Within HSE06 on r²SCAN geometries, an O atom (bonded to 4 In; 2.92 Å from the defect) at an O vacancy (charge +2; the missing O was bonded to 2 In and 1 Ga; nearest metals In at 2.4 Å, Ga at 2.5 Å, In at 2.6 Å, Ga at 3.2 Å and In at 3.4 Å) in a-InGaZnO₄ at a low density of 5.24 g/cm³ (remark: such values missed their lab check; a learned potential made the glass) is found to have a C_Q (e²qQ/h) of ¹⁷O of -2.83 MHz. Within PBE0-D3(BJ)//ωB97X-D3(BJ), the appearance of Cl⁺ from gaseous SnCl(OH)₂ under electron impact (co-products: Sn(OH)₂ + 2 e⁻) (remark: not checked against measurements) is found to have a thermochemical reaction threshold ΔE(0 K) of 14.89 eV. polar orthorhombic HfO₂ (space group 29) with a cation-site Ti fraction of 12.5% ((111) epitaxial film, 0% biaxial strain, alloy modeled by one Hf₂₈Ti₄O₆₄ SQS) was studied in r²SCAN+rVV10, where its mean q_B(Ti) equals 2.36 e, its mean q_B(Hf) equals 2.73 e and its mean q_B(O) equals -1.34 e. An ordered monolayer of the silanetriol C8H20O3Si (O-H* + R-Si(OH)3 → O-Si(OH)2R* + H2O, R = octyl) on (0001) surface of β-Si₃N₄ with OH and NH coverages of 6.0 and 6.0 nm⁻² (2 molecules/nm², 1 per cell) was studied in optB88-vdW on rev-vdW-DF2 geometries (remark: this kind of calculation missed its lab check; such changes were mostly too negative; the silanes aren't cross-linked), where its work function shift relative to the uncoated surface, from the vacuum potential step in the absence of band bending equals -0.81 eV. wurtzite Al₀.₆₇Sc₀.₃₃N alloyed with In at 4.17% of the cation sites (0 GPa, one Al₃₀Sc₁₆In₂N₄₈ quasirandom supercell, lowest of the unconstrained ferroelectric switching paths found, 48 formula units) was studied in r²SCAN+rVV10, where its average volume per cation in the transition-state structure equals 23.65 Å3, its c/a ratio at the transition state equals 1.520 and its computed band gap (at the transition state) equals 3.3 eV. The γ-line for a rigid shift of 1/3[1̄100] on the (0001) plane of SiC (P6₃mc, hexagonal) (4H stacking, glide-set slip, 10×10²⁰ e⁻/cm³ of free carriers) was studied in r²SCAN (remark: not checked against measurements), where its unstable stacking-fault energy, relaxed only along the normal equals 3052 mJ/m², its normalized displacement at the GSFE curve maximum, with atoms relaxed only normal to the fault plane equals 0.5, its τ_max (relaxed only along the normal) equals 54.65 GPa and its generalized stacking fault energy (GSFE) at the end of the slip path, relaxed only normal to the fault plane equals -37.0 mJ/m². gaseous RhCp(C2H4)(CO) was studied in PBE0-D3(BJ), where its d_min(Rh-C), central atom to ligand equals 1.825 angstrom, its longest center-to-ligand Rh-C distance equals 2.285 angstrom, its partial charge on the central Rh from IAO population analysis equals 0.66 e and its QTAIM charge on the central Rh equals 0.49 e. A C atom (in C4H10Ga; bonded to 2 H, C and Ga; one of 2 alike) of reacted GaEt3 (split into C4H10ClGa (with Cl from the slab, with no bond to the surface) and C2H5 (on Si)) on 2×1-reconstructed Si(100) slab with both atoms of every dimer singly Cl-terminated (adsorbed at an areal density of 0.85/nm²) was studied in r²SCAN on r²SCAN+rVV10 geometries (remark: other products may be lower), where its C Bader charge (ground state) equals -0.39 e, its QTAIM charge of C in the presence of the core hole, including the hole's charge equals -1.19 e and its Bader electrons gained by the adsorbate upon core-hole creation (overestimates the charge transfer) equals 0.16. Li₂ZnGe (P6₃/mmc, hexagonal) (r2SCAN-optimized geometry) was studied in r²SCAN + spin-orbit coupling + Boltzmann transport with a constant relaxation time (remark: the same calculation in r2SCAN missed its lab check on Hall coefficients for a constant mean free path; so anisotropic that a polycrystal's value can lie far from the mean), where its ordinary R_H at 295 K (H ∥ a, low-field limit, negative if electron-like) equals -33.3 ×10⁻¹⁰ m³/C, its low-field ordinary Hall coefficient R_H at 295 K for B ∥ c equals 10.2 ×10⁻¹⁰ m³/C and its ordinary ⟨R_H⟩ (295 K, B → 0, orientation average) equals -18.8 ×10⁻¹⁰ m³/C. Pt(MeCp)Me3 adsorbed on bare Ru(0001) (coverage 0.99 per nm², reacted: split into PtC2H6 (on Ru), C6H7 (on Ru) and CH3 (on Ru), 6 Pt-C bonds opened) was studied in r²SCAN+rVV10 (remark: this method missed its lab check; other products may be lower), where its reactive adsorption energy E_ads vs. gas-phase adsorbate (more negative = stronger binding) equals -5.11 eV. the elementary step CH₃N(C)CHCH₂* → CH₃N(C)CHCH* + H* at the Al/Co-terminated (110) surface of CoAl was studied in harmonic transition-state theory on r²SCAN+rVV10//rev-vdW-DF2 (remark: the same calculation in rev-vdW-DF2 missed its lab check on barriers; the energy of spin polarization is rev-vdW-DF2's; the program warned about an electronic state; the slab's lower magnetic state isn't used), where its log10(k_f/s⁻¹) at 200 °C equals 10.1, its log10(k_f/s⁻¹) at 300 °C equals 10.5, its log10(k_f/s⁻¹) at 400 °C equals 10.8 and its log10 of the reverse reaction rate per site in s⁻¹ at unit coverages and 300 °C equals -0.1. Within r²SCAN, boron substituting for gallium in GaAs (charge 0, Td symmetry, local vibrational mode: the only one, 3-fold degenerate) is found to have a ν_harm of 491 cm^-1, a vibrational wavenumber in the harmonic approximation using a cell with 64 sites and a single k point of 501 cm^-1 and a harmonic vibrational frequency with the defect's ¹¹B replaced by ¹⁰B of 513 cm^-1. Within r²SCAN molecular dynamics, one impact of a neutral 6.8 eV Xe atom on clean Pt(111) (polar angle of incidence 45°, impact parameters of 1.30 Å and 0.93 Å with respect to two first-layer Pt atoms, surface temperature 0 K, depth counted downward from the top host atom) (remark: one trajectory, not a mean) is found to have a change in potential energy ΔU at t = 128.1 fs of 2.87 eV, a change in potential energy ΔU at t = 134.1 fs of 2.66 eV, a change in potential energy ΔU at t = 193.7 fs of 1.90 eV, a change in potential energy ΔU at t = 250 fs of 1.92 eV, a change in potential energy ΔU at t = 305.7 fs of 1.70 eV and a change in potential energy ΔU at t = 361.9 fs of 0.95 eV. gaseous TaCl4(OH) (name: tetrachloro(hydroxo)tantalum) was studied in ωB97M-V//ωB97X-D3(BJ), where its E(cation//cation) − E(cation//neutral) equals -1.23 eV and its E(anion, optimized) − E(anion, neutral geometry) equals -0.30 eV. cleavage of the C₂F₃–F bond in gas-phase C₂F₄ (parent molecule: tetrafluoroethylene) was studied in CCSD(T)//ωB97X-D3(BJ) (remark: not checked against measurements), where its bond dissociation energy at 0 K equals 5.41 eV. Within RPBE//r²SCAN+rVV10, the reaction O-H* + O-SiH2I* → (O)2SiH2* + HI (later ligand exchange; following O-H* + SiH2I2 → O-SiH2I* + HI; the grafted Si is bonded to one O of the surface) on amorphous SiO2 with 4.1 OH per nm² (1.45 nm² cell) (remark: r2SCAN+rVV10 missed its lab check on barriers; one patch of a glass that a learned potential made) is found to have an activation energy barrier (E_a) of 0.88 eV and a ΔE‡_rev (adsorbed products) of 0.88 eV.